ordered Mg₀.₁₂₅Zn₀.₈₇₅O in No. 156, valence-band holes
functional: r2SCAN + spin-orbit coupling
highest power factor over relaxation time (300 K): 13 ×10¹⁰ W/(m K² s)
highest power factor over relaxation time (600 K): 36 ×10¹⁰ W/(m K² s)
highest power factor over relaxation time (900 K): 52 ×10¹⁰ W/(m K² s)

As₂Se₃ in No. 164, valence-band holes
functional: HSE06 + spin-orbit coupling
highest power factor over relaxation time (300 K): 27 ×10¹⁰ W/(m K² s)
highest power factor over relaxation time (600 K): 65 ×10¹⁰ W/(m K² s)
highest power factor over relaxation time (900 K): 99 ×10¹⁰ W/(m K² s)

CuHg2AlSe4 in I-4, electrons
functional: r2SCAN + spin-orbit coupling
remark: The undoped crystal's own electrons and holes change the coefficient by 10 μV/K or more up to 10¹⁸ per cm³ at 600 K and up to 10¹⁹ at 900 K, and the second set's often at heavier doping and lower temperature too. Those values hang on the gap, and on giving electrons and holes the same relaxation time. r2SCAN usually makes a gap too narrow. HSE06 gives these bands a gap of 0.82 eV
highest power factor over relaxation time (with a coefficient of at least 100 microvolt per K, 600 K): 2.1 ×10¹⁰ W/(m K² s)
highest power factor over relaxation time (with a coefficient of at least 100 microvolt per K, 900 K): 4.1 ×10¹⁰ W/(m K² s)

Zn2NI in Pnma, holes
functional: r2SCAN + spin-orbit coupling
highest power factor over relaxation time (300 K): 14 ×10¹⁰ W/(m K² s)
highest power factor over relaxation time (600 K): 25 ×10¹⁰ W/(m K² s)
highest power factor over relaxation time (900 K): 28 ×10¹⁰ W/(m K² s)

LiHgPO₄ in No. 113, electrons in the conduction band
functional: r2SCAN + spin-orbit coupling
highest power factor over relaxation time (300 K): 2.9 ×10¹⁰ W/(m K² s)
highest power factor over relaxation time (600 K): 8.0 ×10¹⁰ W/(m K² s)
highest power factor over relaxation time (900 K): 14 ×10¹⁰ W/(m K² s)

GaAs in No. 136, electrons in the conduction band
functional: HSE06 + spin-orbit coupling
highest power factor over relaxation time (300 K): 10 ×10¹⁰ W/(m K² s)
highest power factor over relaxation time (600 K): 36 ×10¹⁰ W/(m K² s)
highest power factor over relaxation time (900 K): 72 ×10¹⁰ W/(m K² s)

TmH3 in P-3c1, holes
functional: r2SCAN + spin-orbit coupling
remark: The undoped crystal's own electrons and holes change the coefficient by 10 μV/K or more up to 10¹⁹ per cm³ at 300 K, up to 10²⁰ at 600 K and up to 10²⁰ at 900 K, and the second set's often at heavier doping and lower temperature too. Those values hang on the gap, and on giving electrons and holes the same relaxation time. r2SCAN can close a real gap. In the DFT code and without spin-orbit coupling, HSE06 gives these bands a gap of 0.12 eV
highest power factor over relaxation time (300 K): 1.7 ×10¹⁰ W/(m K² s)
highest power factor over relaxation time (600 K): 5.5 ×10¹⁰ W/(m K² s)
highest power factor over relaxation time (900 K): 10 ×10¹⁰ W/(m K² s)

CaAl2Si2-type BaCd₂As₂, valence-band holes
functional: HSE06 + spin-orbit coupling
highest power factor over relaxation time (300 K): 6.2 ×10¹⁰ W/(m K² s)
highest power factor over relaxation time (600 K): 23 ×10¹⁰ W/(m K² s)
highest power factor over relaxation time (900 K): 45 ×10¹⁰ W/(m K² s)

Ag2SiTe3 in Cc, holes
functional: r2SCAN + spin-orbit coupling
remark: The undoped crystal's own electrons and holes change the coefficient by 10 μV/K or more up to 10¹⁸ per cm³ at 600 K and up to 10¹⁹ at 900 K, and the second set's often at heavier doping and lower temperature too. Those values hang on the gap, and on giving electrons and holes the same relaxation time. r2SCAN usually makes a gap too narrow. HSE06 gives these bands a gap of 0.94 eV
highest power factor over relaxation time (with a coefficient of at least 100 microvolt per K, 300 K): 7.5 ×10¹⁰ W/(m K² s)

orthorhombic SiSe2 in Ibam, electrons
functional: r2SCAN + spin-orbit coupling
highest power factor over relaxation time (with a coefficient of at least 100 microvolt per K, 900 K): 22 ×10¹⁰ W/(m K² s)

AgGaTeS in No. 9, valence-band holes
functional: HSE06 + spin-orbit coupling
highest power factor over relaxation time (300 K): 13 ×10¹⁰ W/(m K² s)
highest power factor over relaxation time (600 K): 25 ×10¹⁰ W/(m K² s)
highest power factor over relaxation time (900 K): 33 ×10¹⁰ W/(m K² s)

ZrTiSe4 in P2/m, holes
functional: HSE06 + spin-orbit coupling
highest power factor over relaxation time (300 K): 6.3 ×10¹⁰ W/(m K² s)
highest power factor over relaxation time (600 K): 19 ×10¹⁰ W/(m K² s)
highest power factor over relaxation time (900 K): 34 ×10¹⁰ W/(m K² s)